Computed values

r2SCAN meta-GGA run on YMg14Zr (space group Pm) finished: volume = 23.3 Å³ per atom
r²SCAN+U shifted to the HSE06 gap run on FeScIn2O6 (space group R3) finished: refractive index at long wavelengths = 2.06, electronic permittivity = 4.26, refractive index at 589 nm = 2.12, birefringence at long wavelengths = 0.062, birefringence at 589 nm = 0.068, Abbe number = 25
r²SCAN+rVV10 run on C18H9BF10N2 (space group P-1, #2) finished: volume = 9.9 Å³ per atom
r2SCAN meta-GGA run on CaFe2Al9 (space group P6/mmm, #191) finished: states at the Fermi level per eV per atom of its element (Ca 3d) = 0.079, states at the Fermi level per eV per atom of its element (Fe 3d) = 0.26, states at the Fermi level per eV per atom of its element (Al 3p) = 0.090
r2SCAN meta-GGA run on MgPdF6 (space group R-3, #148) finished: electron mass (in the ab plane) = 11 m_e, electron mass (along c) = 5.1 m_e
r²SCAN+rVV10 run on Mg5Te4S (space group P3m1, #156) finished: volume = 31.1 Å³ per atom
r²SCAN+U run on BaNiB2O5 (space group P1, #1) finished: electron mass (at 9° from [1−10]) = 13 m_e, electron mass (at 21° from the normal to the ab plane) = 43 m_e
r2SCAN meta-GGA run on EuCu2Sn2 (space group C2/m) finished: elastic constant (C44) = 49.9 GPa, elastic constant (C55) = 34.1 GPa, elastic constant (C66) = 27.8 GPa, elastic constant (C15) = -7.8 GPa, elastic constant (C25) = 10.4 GPa, elastic constant (C35) = -11.0 GPa